Calculated properties

When triclinic Hg7Cd8RuTe8S8 (space group P1, no. 1) is calculated with r2SCAN+rVV10, the bulk modulus B is 48 GPa. When Pr2Rh5Sn4 (space group Fmmm) is calculated with r2SCAN meta-GGA, the bulk modulus B is 120 GPa.